GGA-PBEsol run on LaCo2Zn5 (space group Immm) finished: bulk modulus = 88 GPa
r²SCAN run on tetragonal Mg2PdZn5 (space group I4/mmm) finished: DOS near EF (about ±0.4 eV) = 0.299 states/eV per atom
rVV10 run on triclinic HfTiS3Se (space group P-1), Y_{Hf} (site 1 of 2), 1 in 4 (remark: doubtful: it relaxed to a cell whose proportions differ from the given one's by over 8%) finished: DOS near EF (about ±0.4 eV) = 0.263 states/eV per atom
HSE run on cubic HfIr2Zn (space group Fm-3m), (110) facet, 6.6 Å film finished: electron work function = 4.5 eV
HISS run on HfTi4NbN6 (space group Pm), neutral N vacancy (next to 1 Hf and 5 Ti), 24-atom cell finished: DOS near EF (about ±0.4 eV) = 0.300 states/eV per atom
rev-vdW-DF2 run on In7GaAs8 (space group Cm), Cd substituting for In (site 4 of 5), 7.14% Cd finished: computed energy gap between occupied and unoccupied states = 0.000 eV
HSE run on trigonal TlCdInBr6 (space group P312), (11-20) facet, 3.5 Å film finished: E_vac − E_VBM = 7.7 eV
r2SCAN+D3(BJ)+SOC run on rhombohedral CuGeAsS (space group R3m), P_{As}, 6.25% P finished: DOS near EF (about ±0.4 eV) = 0.084 states/eV per atom